{"formula": "ScKGeBr3Cl3", "sg": "P1", "xc": "MVS", "theoretical minimum direct band gap [eV]": 3.200}
{"formula": "Al2BAs3", "sg": "P3m1", "case": "-0.5% uniaxial strain along [0001]", "xc": "r2SCAN", "theoretical minimum direct band gap [eV]": 0.697}
{"formula": "In4GaP5", "sg": "I-4", "case": "-4.5% uniaxial strain along [100]", "xc": "N12-SX", "theoretical minimum direct band gap [eV]": 1.669, "expt.": "unstrained Ga0.2In0.8P (alloy, F-43m): band gap 1.54 eV (single crystal, 300 K, direct, absorption)"}
{"formula": "ZrAl2O5", "sg": "Cmcm", "case": "+0.5% (001) biaxial strain", "xc": "HSE06", "theoretical minimum direct band gap [eV]": 6.621}
{"formula": "AlB2N3", "sg": "Cmc21", "case": "at 12 GPa", "xc": "HSE06", "theoretical minimum direct band gap [eV]": 6.077}
{"formula": "zinc blende cadmium sulfide", "sg": "F-43m", "xc": "HSE06", "theoretical minimum direct band gap [eV]": 1.801, "expt.": "band gap 2.42 eV (sphalerite, 298 K)"}
{"formula": "Ba3P2O2Te6", "sg": "P-3m1", "xc": "HSE06", "theoretical minimum direct band gap [eV]": 0.451}
{"formula": "BaHN", "sg": "I4mm", "xc": "HSE06", "theoretical minimum direct band gap [eV]": 2.715}
{"formula": "HgCaO2", "sg": "P63/mmc", "xc": "r2SCAN", "remark": "doubtful: two programs disagree under PBEsol", "theoretical minimum direct band gap [eV]": 2.643}
{"formula": "scheelite-type hafnium silicate", "sg": "I41/a", "case": "+1.2% (110) biaxial strain", "xc": "HSE06", "theoretical minimum direct band gap [eV]": 6.814}
{"formula": "AlTlHgSeTe3", "sg": "P1", "xc": "HSEsol", "theoretical minimum direct band gap [eV]": 1.109}
{"formula": "double perovskite tricalcium tungstate", "case": "+2.4% (100) biaxial strain", "xc": "r2SCAN", "theoretical minimum direct band gap [eV]": 3.815}
{"formula": "orthorhombic silicon diselenide", "sg": "Ibam", "xc": "r2SCAN0", "theoretical minimum direct band gap [eV]": 3.861}
{"formula": "ZnHg2CdS4", "sg": "Cm", "case": "-1% [100] uniaxial strain", "xc": "r2SCAN", "theoretical minimum direct band gap [eV]": 0.735}
{"formula": "AlGaN2", "sg": "P4/nmm", "case": "at 4 GPa", "xc": "rVV10", "theoretical minimum direct band gap [eV]": 1.926}
{"formula": "VLiNaKS4", "sg": "I-4", "xc": "HSE06", "theoretical minimum direct band gap [eV]": 2.413}